Simulation summary

| compound | case | theory | remark | result |
|---|---|---|---|---|
| amorphous In-Ga-O with In:Ga = 1:5 | O atom (bonded to 1 In and 2 Ga; 1.95 Å from the defect) at interstitial H (charge +1; as a hydroxyl; nearest metals Ga at 2.4 Å, Ga at 2.6 Å, Ga at 2.9 Å, Ga at 2.9 Å and In at 3.1 Å) | DFT-r2SCAN | such values missed their lab check; a learned potential made the glass; includes a lasting rearrangement of the glass; the sign means little, as η is near 1 | ¹⁷O QCC (C_Q) -4.22 MHz; ηQ 0.92 |
| amorphous In-Zn-O with In:Zn = 5:1 | O atom (neighbours In at 2.22 Å (which has 6 O), In at 2.22 Å (5 O), In at 2.25 Å (6 O), In at 2.29 Å (5 O); 2.43 Å from the defect) at an O vacancy (charge +2; the missing O was bonded to 3 In; nearest metals In at 2.3 Å, In at 2.4 Å, In at 2.4 Å, In at 3.2 Å and In at 3.5 Å) | DFT-r2SCAN | such values missed their lab check; a learned potential made the glass | ¹⁷O QCC (C_Q) -2.71 MHz; ηQ 0.64 |
| amorphous phase of In-Ga-Zn-O with 3:1:2 cation stoichiometry | O atom (bonded to 2 In and 1 Ga; to 3 In without the defect; 2.73 Å from the defect) at an O vacancy with one H 4.4 Å away (charge -1; as H on metal; the missing O was bonded to 3 In; the metals nearest to the vacant site are In at 1.5 Å, In at 2.2 Å, Ga at 2.5 Å, In at 2.7 Å and In at 3.5 Å) | HSE06 on r2SCAN geometries | such values missed their lab check; a learned potential made the glass; it may ionize in a larger cell; metals trap two of the electrons, and in HSE06 such forms are almost never as stable as charge +1; includes a lasting rearrangement of the glass | ¹⁷O QCC (C_Q) 4.32 MHz |
| amorphous phase of In-Ga-Zn-O with 2:1:3 cation stoichiometry | O atom (bonded to 1 In and 3 Zn at 1.95 to 2.24 Å), defect-free, quenched sample 7 | LAK on r2SCAN geometries | such values missed their lab check; a learned potential made the glass | ¹⁷O QCC (C_Q) -1.90 MHz |
| amorphous Ga-Zn-O with Ga:Zn = 2:1 | O atom (bonded to 2 Ga; 3.48 Å from the defect) at an O vacancy (charge +2; the missing O was bonded to 3 Ga; nearest metals Ga at 1.7 Å, Ga at 1.9 Å, Ga at 2.5 Å, Ga at 3.3 Å and Zn at 3.3 Å) | LAK on r2SCAN geometries | such values missed their lab check; a learned potential made the glass; includes a lasting rearrangement of the glass | ¹⁷O QCC (C_Q) -5.24 MHz |
| amorphous phase of In-Ga-Zn-O with 3:2:1 cation stoichiometry | O atom (bonded to 1 In, 1 Ga and 1 Zn; 3.33 Å from the defect) at an O vacancy holding one H (charge -1; as H on metal; the missing O was bonded to 1 In, 2 Ga and 1 Zn; nearest metals Ga at 1.8 Å, Ga at 2.2 Å, In at 2.5 Å, Ga at 3.0 Å and Zn at 3.2 Å) | DFT-r2SCAN | such values missed their lab check; a learned potential made the glass; it may ionize in a larger cell; metals trap two of the electrons, and in HSE06 such forms are almost never as stable as charge +1; includes a lasting rearrangement of the glass; the sign means little, as η is near 1 | ¹⁷O QCC (C_Q) -4.56 MHz; ηQ 0.97 |
| amorphous In-Zn oxide (In:Zn = 1:2) | O atom (of a hydroxyl; neighbours Zn at 2.05 Å (which has 5 O), In at 2.17 Å (6 O), Zn at 2.38 Å (5 O); H at 0.966 Å; 0.97 Å from the defect) at interstitial H (charge -1; as a hydroxyl; nearest metals Zn at 2.5 Å, In at 2.8 Å, Zn at 2.9 Å, Zn at 3.1 Å and In at 3.1 Å) | LAK on r2SCAN geometries | such values missed their lab check; a learned potential made the glass; it may ionize in a larger cell; metals trap two of the electrons, and in HSE06 such forms are almost never as stable as charge +1 | ¹⁷O QCC (C_Q) -7.43 MHz; ηQ 0.20 |
| amorphous InGaZnO4 | O atom (bonded to 1 In and 2 Ga; 3.75 Å from the defect) at an O vacancy with one H 3.5 Å away (charge -1; as H on metal; the missing O was bonded to 3 In and 1 Ga; the metals nearest to the vacant site are In at 1.6 Å, In at 1.8 Å, In at 2.2 Å, Zn at 3.5 Å and Ga at 3.6 Å) | DFT-r2SCAN | such values missed their lab check; a learned potential made the glass; metals trap two of the electrons, and in HSE06 such forms are almost never as stable as charge +1 | ¹⁷O QCC (C_Q) 5.50 MHz; ηQ 0.08 |
| amorphous In-Ga-Zn oxide (In:Ga:Zn = 1:2:1) | O atom (of a hydroxyl; neighbours Zn at 2.02 Å (which has 4 O), In at 2.22 Å (6 O), In at 2.28 Å (6 O); H at 0.989 Å; 0.99 Å from the defect) at interstitial H (charge -1; as a hydroxyl; nearest metals Zn at 2.3 Å, Ga at 2.6 Å, In at 2.7 Å, In at 2.7 Å and In at 2.8 Å) | HSE06 on r2SCAN geometries | such values missed their lab check; a learned potential made the glass; metals trap two of the electrons, and in HSE06 such forms are almost never as stable as charge +1; includes a lasting rearrangement of the glass | ¹⁷O QCC (C_Q) -4.67 MHz; ηQ 0.77 |
| amorphous In-Ga-O with In:Ga = 2:1 | O atom (neighbours Ga at 1.86 Å (which has 3 O), In at 2.06 Å (5 O), In at 2.11 Å (5 O); 2.39 Å from the defect) at an O vacancy (charge 0; the missing O was bonded to 2 In and 1 Ga; nearest metals Ga at 1.6 Å, In at 1.9 Å, In at 2.6 Å, Ga at 3.1 Å and In at 3.6 Å) | DFT-r2SCAN | such values missed their lab check; a learned potential made the glass | ¹⁷O QCC (C_Q) 6.31 MHz; ηQ 0.44 |
| amorphous In-Ga-O with In:Ga = 3:1 | O atom (bonded to 2 In and 1 Ga; 3.65 Å from the defect) at an O vacancy holding one H (charge +1; as H on metal; the missing O was bonded to 3 In and 1 Ga; nearest metals Ga at 2.0 Å, In at 2.1 Å, In at 2.2 Å, In at 2.4 Å and In at 3.6 Å) | DFT-r2SCAN | such values missed their lab check; a learned potential made the glass | ¹⁷O QCC (C_Q) 4.35 MHz; ηQ 0.18 |
| amorphous Ga-Zn-O with Ga:Zn = 1:1 | O atom (bonded to 1 Ga and 3 Zn; 3.43 Å from the defect) at an O vacancy (charge 0; the missing O was bonded to 2 Ga and 1 Zn; nearest metals Ga at 1.2 Å, Ga at 1.6 Å, Zn at 2.1 Å, Zn at 2.8 Å and Ga at 3.2 Å) | LAK on r2SCAN geometries | such values missed their lab check; a learned potential made the glass | ¹⁷O QCC (C_Q) 2.10 MHz |
| amorphous Ga-Zn oxide (Ga:Zn = 5:1) | O atom (bonded to 3 Ga; 3.08 Å from the defect) at an O vacancy (charge 0; the missing O was bonded to 3 Ga; nearest metals Ga at 1.2 Å, Ga at 1.7 Å, Ga at 2.6 Å, Ga at 3.1 Å and Ga at 3.1 Å) | LAK on r2SCAN geometries | such values missed their lab check; a learned potential made the glass; includes a lasting rearrangement of the glass | ¹⁷O QCC (C_Q) 5.46 MHz |
| amorphous In-Zn-O with In:Zn = 1:1 | O atom (bonded to 2 In and 2 Zn; 2.82 Å from the defect) at interstitial H (charge -1; as H on metal; nearest metals Zn at 1.6 Å, In at 1.9 Å, Zn at 2.2 Å, In at 3.2 Å and In at 3.2 Å) | LAK on r2SCAN geometries | such values missed their lab check; a learned potential made the glass; usually not the lowest form at this charge | ¹⁷O QCC (C_Q) 1.70 MHz |
| amorphous In-Ga-O with In:Ga = 1:1 | O atom (bonded to 2 In and 1 Ga; 3.17 Å from the defect) at an O vacancy holding one H (charge -1; as H on metal; the missing O was bonded to 2 In and 2 Ga; nearest metals Ga at 2.3 Å, In at 2.3 Å, Ga at 2.5 Å, In at 2.7 Å and Ga at 2.8 Å) | DFT-r2SCAN | such values missed their lab check; a learned potential made the glass; it may ionize in a larger cell; metals trap two of the electrons, and in HSE06 such forms are almost never as stable as charge +1 | ¹⁷O QCC (C_Q) 4.82 MHz; ηQ 0.56 |
| amorphous In-Ga-Zn oxide (In:Ga:Zn = 1:1:2) | O atom (bonded to 3 In and 1 Zn; 3.66 Å from the defect) at an O vacancy holding two H (charge +2; as one H on metal and a hydroxyl; the missing O was bonded to 1 Ga and 2 Zn; nearest metals Ga at 1.9 Å, Zn at 2.0 Å, Zn at 2.5 Å, Ga at 3.3 Å and Zn at 3.4 Å) | HSE06 on r2SCAN geometries | such values missed their lab check; a learned potential made the glass | ¹⁷O QCC (C_Q) -2.16 MHz |
| amorphous In-Zn-O with In:Zn = 2:1 | O atom (bonded to 2 In and 1 Zn at 1.90 to 2.07 Å), defect-free, quenched sample 5 | LAK on r2SCAN geometries | such values missed their lab check; a learned potential made the glass | ¹⁷O QCC (C_Q) 5.25 MHz |
| amorphous In-Ga-Zn oxide (In:Ga:Zn = 1:1:4) | O atom (neighbours Zn at 1.93 Å (which has 3 O), Zn at 1.96 Å (4 O), Zn at 1.97 Å (4 O), Zn at 2.13 Å (5 O); 2.8 Å from the defect) at an O vacancy holding two H (charge 0; as two H on metals; the missing O was bonded to 1 In, 1 Ga and 2 Zn; nearest metals Ga at 1.8 Å, Zn at 2.1 Å, In at 2.4 Å, Zn at 2.6 Å and Ga at 3.3 Å) | LAK on r2SCAN geometries | such values missed their lab check; a learned potential made the glass | ¹⁷O QCC (C_Q) 2.70 MHz; ηQ 0.43 |
| amorphous phase of In-Ga-Zn-O with 1:3:2 cation stoichiometry | O atom (bonded to 1 In, 1 Ga and 1 Zn; 2.70 Å from the defect) at an O vacancy holding one H (charge +1; as H on metal; the missing O was bonded to 2 In, 1 Ga and 1 Zn; nearest metals In at 2.0 Å, Zn at 2.1 Å, In at 2.4 Å, Ga at 3.0 Å and Ga at 3.3 Å) | HSE06 on r2SCAN geometries | such values missed their lab check; a learned potential made the glass | ¹⁷O QCC (C_Q) 4.85 MHz |
| amorphous In-Ga-Zn oxide (In:Ga:Zn = 4:1:1) | O atom (bonded to 3 In and 1 Zn; 2.73 Å from the defect) at an O vacancy holding two H (charge +2; as one H on metal and a hydroxyl; the missing O was bonded to 3 In; nearest metals In at 2.1 Å, In at 2.1 Å, In at 2.2 Å, In at 3.0 Å and In at 3.5 Å) | DFT-r2SCAN | such values missed their lab check; a learned potential made the glass; the structure isn't a minimum in HSE06 | ¹⁷O QCC (C_Q) -1.58 MHz; ηQ 0.11 |
| amorphous phase of In-Ga-Zn-O with 3:1:1 cation stoichiometry | O atom (bonded to 2 In and 2 Zn; 3.06 Å from the defect) at interstitial H (charge -1; as H on metal; nearest metals In at 1.9 Å, In at 1.9 Å, Ga at 3.2 Å, Ga at 3.3 Å and Ga at 3.3 Å) | HSE06 on r2SCAN geometries | such values missed their lab check; a learned potential made the glass; usually not the lowest form at this charge; the sign means little, as η is near 1 | ¹⁷O QCC (C_Q) 2.99 MHz |
| amorphous Ga-Zn oxide (Ga:Zn = 1:2) | O atom (bonded to 2 Ga and 2 Zn at 1.94 to 2.05 Å), defect-free, quenched sample 5 | LAK on r2SCAN geometries | such values missed their lab check; a learned potential made the glass | ¹⁷O QCC (C_Q) 2.88 MHz |
| amorphous phase of In-Ga-Zn-O with 1:4:1 cation stoichiometry | O atom (bonded to 1 Ga and 2 Zn; 2.08 Å from the defect) at an O vacancy (charge 0; the missing O was bonded to 3 Ga; nearest metals Ga at 2.2 Å, Ga at 2.3 Å, Ga at 2.3 Å, Zn at 2.8 Å and Ga at 3.1 Å) | HSE06 on r2SCAN geometries | such values missed their lab check; a learned potential made the glass; includes a lasting rearrangement of the glass | ¹⁷O QCC (C_Q) 5.59 MHz |
| amorphous phase of In-Ga-Zn-O with 2:3:1 cation stoichiometry | O atom (bonded to 1 In and 2 Ga; 2.03 Å from the defect) at interstitial H (charge -1; as a hydroxyl; nearest metals In at 2.6 Å, Ga at 2.8 Å, In at 2.9 Å, Ga at 3.0 Å and In at 3.1 Å) | DFT-r2SCAN | such values missed their lab check; a learned potential made the glass; metals trap two of the electrons, and in HSE06 such forms are almost never as stable as charge +1; includes a lasting rearrangement of the glass | ¹⁷O QCC (C_Q) 4.50 MHz; ηQ 0.45 |
| amorphous Ga2O3 | O atom (bonded to 3 Ga; to 4 Ga without the defect; 3.60 Å from the defect) at an O vacancy (charge 0; the missing O was bonded to 4 Ga; nearest metals Ga at 2.0 Å, Ga at 2.1 Å, Ga at 2.3 Å, Ga at 2.3 Å and Ga at 3.1 Å) | HSE06 on r2SCAN geometries | such values missed their lab check; a learned potential made the glass | ¹⁷O QCC (C_Q) 5.13 MHz |
| amorphous In-Ga oxide (In:Ga = 1:2) | O atom (bonded to 1 In and 2 Ga; 3.10 Å from the defect) at interstitial H (charge +1; as a hydroxyl; nearest metals Ga at 2.4 Å, Ga at 2.5 Å, In at 2.5 Å, Ga at 2.6 Å and In at 2.8 Å) | DFT-r2SCAN | such values missed their lab check; a learned potential made the glass; the sign means little, as η is near 1 | ¹⁷O QCC (C_Q) -4.82 MHz; ηQ 0.94 |
| amorphous Ga-Zn oxide (Ga:Zn = 1:5) | O atom (bonded to 1 Ga and 3 Zn; 2.80 Å from the defect) at an O vacancy (charge 0; the missing O was bonded to 1 Ga and 2 Zn; nearest metals Zn at 1.6 Å, Zn at 1.6 Å, Ga at 2.4 Å, Zn at 2.7 Å and Zn at 2.8 Å) | LAK on r2SCAN geometries | such values missed their lab check; a learned potential made the glass | ¹⁷O QCC (C_Q) -2.72 MHz |